PBEsol predicts that AlInScBP$_4$ [Cm, No. 8] has a calculated bandgap energy of 0.00 eV.